According to r2SCAN meta-GGA, WFe14Al [P4/mmm] has a bulk over shear modulus of 2.94.

At the r2SCAN meta-GGA level, BaAuZnGe2 [I-4m2] shows a bulk over shear modulus of 2.84, a transverse sound speed of 1.70 km/s, a mean sound speed of 1.90 km/s and a Debye temperature of 202 K.

According to r2SCAN meta-GGA, MgAg4Ga4 [C2/m] has a bulk over shear modulus of 5.05, a longitudinal sound speed of 3.38 km/s, a transverse sound speed of 1.34 km/s and a mean sound speed of 1.52 km/s.

According to r2SCAN meta-GGA, HfRuRhSn [I-4m2] (remark: metallic, and in good metals electrons carry most of the heat) has a bulk over shear modulus of 2.10, a longitudinal sound speed of 5.18 km/s, a transverse sound speed of 2.79 km/s, a mean sound speed of 3.12 km/s, a Debye temperature of 364 K and a minimum lattice thermal conductivity of 0.92 W/(m K).

At the r2SCAN meta-GGA level, MnZn15 [P-6m2] shows a bulk over shear modulus of 2.21.

According to r2SCAN+U, Ni2P5O16 [P2/c] has a bulk over shear modulus of 1.36.

At the r2SCAN meta-GGA level, YPd2Ge2 [P4/nmm] shows a bulk over shear modulus of 4.10.

According to r2SCAN meta-GGA, Ca6Al2NF [Fm-3m] has a bulk over shear modulus of 1.92.

At the r2SCAN meta-GGA level, Li2IrO3 [C2/c] shows a bulk over shear modulus of 1.85, a longitudinal sound speed of 5.46 km/s, a transverse sound speed of 3.06 km/s, a mean sound speed of 3.41 km/s, a Debye temperature of 491 K and a minimum lattice thermal conductivity of 1.5 W/(m K).

At the r2SCAN meta-GGA level, V3Fe4Al [Pmmm] shows a bulk over shear modulus of 1.12.

At the r2SCAN meta-GGA level, BaNiPdGe2 [I-4m2] shows a bulk over shear modulus of 2.98, a longitudinal sound speed of 3.40 km/s, a transverse sound speed of 1.64 km/s and a mean sound speed of 1.84 km/s.

At the r2SCAN meta-GGA level, NbNiRuRh [Pmmm] (remark: metallic, and in good metals electrons carry most of the heat) shows a bulk over shear modulus of 1.99, a longitudinal sound speed of 6.35 km/s, a transverse sound speed of 3.48 km/s, a mean sound speed of 3.88 km/s, a Debye temperature of 483 K and a minimum lattice thermal conductivity of 1.3 W/(m K).

At the r2SCAN meta-GGA level, ZrTiN [C2/m] shows a bulk over shear modulus of 1.99.

According to r2SCAN meta-GGA, Ni8GaB2 [C2/m] (remark: metallic, and in good metals electrons carry most of the heat) has a bulk over shear modulus of 3.87, a longitudinal sound speed of 5.91 km/s, a transverse sound speed of 2.59 km/s, a mean sound speed of 2.93 km/s, a Debye temperature of 405 K and a minimum lattice thermal conductivity of 1.3 W/(m K).

At the r2SCAN+rVV10 level, Pd5SbSe2 [I4/mmm] shows a bulk over shear modulus of 2.41.

According to r2SCAN meta-GGA, Ca3Ni4Sn4 [I-43m] has a bulk over shear modulus of 2.60.

At the r2SCAN meta-GGA level, V3CrMn [Cmcm] shows a bulk over shear modulus of 1.92.

According to r2SCAN+rVV10, Sn2Ge4Te7 [R-3m] has a bulk over shear modulus of 2.47.

At the r2SCAN meta-GGA level, Li2NbO3 [P-1] shows a bulk over shear modulus of 1.47, a longitudinal sound speed of 7.34 km/s, a transverse sound speed of 4.38 km/s, a mean sound speed of 4.85 km/s, a Debye temperature of 685 K and a minimum lattice thermal conductivity of 2.0 W/(m K).

According to r2SCAN meta-GGA, Ti4Mn3Fe [P4/mmm] has a bulk over shear modulus of 1.57.